Computed values

[LDA] layered hexagonal (held flat) Al0.75Sc0.25N with Hf on 4.17% of the cation sites and C on 4.17% of the anion sites, stress-free, one quasi-random Al34Sc12Hf2C2N46 cell (remark: not checked against measurements): energy referenced to the wurtzite polymorph = 60.3 meV per formula unit
[G0W0@ωB97X-D3(BJ)//ωB97X-D3(BJ)] gaseous SiCl2(py), name: dichloro(pyridine)silicon: binding energy of occupied level 13 counted down from the HOMO, degenerate levels counted once = 16.7 eV, binding energy of occupied level 14 counted down from the HOMO, degenerate levels counted once = 17.3 eV, binding energy of occupied level 15 counted down from the HOMO, degenerate levels counted once = 17.5 eV, binding energy of occupied level 16 counted down from the HOMO, degenerate levels counted once = 19.2 eV
[LAK on r²SCAN geometries] amorphous multicomponent oxide with In, Ga and Zn cations in a mole ratio of 2:1:1, O atom (bonded to 2 In and 1 Ga; 3.79 Å from the defect) at an O vacancy with one H 3.1 Å away (charge -1; as H on metal; the missing O was bonded to 1 Ga and 2 Zn; the metals nearest to the vacant site are Zn at 1.6 Å, Ga at 1.6 Å, Zn at 2.2 Å, Zn at 2.6 Å and In at 3.3 Å) (remark: such values missed their lab check; a learned potential made the glass; the structure isn't a minimum in HSE06; it may ionize in a larger cell; metals trap two of the electrons, and in HSE06 such forms are almost never as stable as charge +1): nuclear quadrupole coupling constant C_Q of ¹⁷O = 4.55 MHz
[G0W0@ωB97X-D3(BJ)//ωB97X-D3(BJ)] gaseous MoF3Cl, name: chlorotrifluoromolybdenum (remark: not checked against measurements): binding energy of occupied level 7 counted down from the HOMO, degenerate levels counted once = 16.1 eV, binding energy of occupied level 8 counted down from the HOMO, degenerate levels counted once = 16.8 eV, binding energy of occupied level 9 counted down from the HOMO, degenerate levels counted once = 16.9 eV, binding energy of occupied level 10 counted down from the HOMO, degenerate levels counted once = 17.3 eV, binding energy of occupied level 11 counted down from the HOMO, degenerate levels counted once = 25.3 eV, binding energy of occupied level 12 counted down from the HOMO, degenerate levels counted once = 36.5 eV